r2SCAN+U shifted to the HSE06 gap predicts that K3ZnMn2F9 (P-3m1) has a lowest photon energy with direct absorption coefficient α_dir ≥ 1 μm⁻¹ of 5.66 eV, a computed absorption onset energy minus bandgap of 0.73 eV, a lowest photon energy with direct absorption coefficient α_dir ≥ 10 μm⁻¹ of 7.88 eV, an α_dir(589 nm) of 0.00 per μm and a maximum theoretical PV efficiency for a 0.5-micrometer-thick absorber (direct absorption only) of 0.0 %.

r2SCAN+rVV10 shifted to the HSE06 gap gives Ga₂GeCl₈ (C2/m) a lowest photon energy with direct absorption coefficient α_dir ≥ 1 μm⁻¹ of 4.81 eV, a computed absorption onset energy minus bandgap of 0.24 eV, a lowest photon energy with direct absorption coefficient α_dir ≥ 10 μm⁻¹ of 4.84 eV, an α_dir(589 nm) of 0.00 per μm and a maximum theoretical PV efficiency for a 0.5-micrometer-thick absorber (direct absorption only) of 0.0 %.

r2SCAN shifted to the HSE06 gap predicts that NaLi2TlF6 (R3) has a lowest photon energy with direct absorption coefficient α_dir ≥ 1 μm⁻¹ of 5.43 eV, a computed absorption onset energy minus bandgap of 0.33 eV, a lowest photon energy with direct absorption coefficient α_dir ≥ 10 μm⁻¹ of 5.82 eV, an α_dir(589 nm) of 0.00 per μm and a maximum theoretical PV efficiency for a 0.5-micrometer-thick absorber (direct absorption only) of 0.0 %.

r2SCAN shifted to the HSE06 gap predicts that CePdF₆ (P3̄1c) has a lowest photon energy with direct absorption coefficient α_dir ≥ 1 μm⁻¹ of 3.11 eV, a computed absorption onset energy minus bandgap of 0.21 eV, a lowest photon energy with direct absorption coefficient α_dir ≥ 10 μm⁻¹ of 3.18 eV, an α_dir(589 nm) of 0.00 per μm and a maximum theoretical PV efficiency for a 0.5-micrometer-thick absorber (direct absorption only) of 3.3 %.

r2SCAN+rVV10 shifted to the HSE06 gap predicts that CsCaInCl₆ (P312) has a lowest photon energy with direct absorption coefficient α_dir ≥ 1 μm⁻¹ of 5.51 eV, a computed absorption onset energy minus bandgap of 0.15 eV, a lowest photon energy with direct absorption coefficient α_dir ≥ 10 μm⁻¹ of 5.70 eV, an α_dir(589 nm) of 0.00 per μm and a maximum theoretical PV efficiency for a 0.5-micrometer-thick absorber (direct absorption only) of 0.0 %.

r2SCAN+U shifted to the HSE06 gap predicts that CrPaTaO₆ (C2/c) has a lowest photon energy with direct absorption coefficient α_dir ≥ 1 μm⁻¹ of 3.40 eV, a computed absorption onset energy minus bandgap of 0.19 eV, a lowest photon energy with direct absorption coefficient α_dir ≥ 10 μm⁻¹ of 3.93 eV, an α_dir(589 nm) of 0.00 per μm and a maximum theoretical PV efficiency for a 0.5-micrometer-thick absorber (direct absorption only) of 1.7 %.

r2SCAN shifted to the HSE06 gap gives Ba₂BiVO₆ (Cmc2₁) a lowest photon energy with direct absorption coefficient α_dir ≥ 1 μm⁻¹ of 4.29 eV, a computed absorption onset energy minus bandgap of 0.26 eV, a lowest photon energy with direct absorption coefficient α_dir ≥ 10 μm⁻¹ of 5.07 eV, an α_dir(589 nm) of 0.00 per μm and a maximum theoretical PV efficiency for a 0.5-micrometer-thick absorber (direct absorption only) of 0.0 %.

r2SCAN+rVV10 shifted to the HSE06 gap gives CsKTl₂Cl₈ (I4̄) a lowest photon energy with direct absorption coefficient α_dir ≥ 1 μm⁻¹ of 3.80 eV, a computed absorption onset energy minus bandgap of 0.01 eV, a lowest photon energy with direct absorption coefficient α_dir ≥ 10 μm⁻¹ of 4.13 eV, an α_dir(589 nm) of 0.00 per μm and a maximum theoretical PV efficiency for a 0.5-micrometer-thick absorber (direct absorption only) of 0.3 %.